* BeCoAlO4 (P4122): r2SCAN meta-GGA direction-averaged CLTE at 300 K (full QHA with r2SCAN) 5.6 ppm/°C, absolute ratio of negative- to positive-Grüneisen mode contributions to thermal expansion at 300 K, calculated with r²SCAN 0.00 %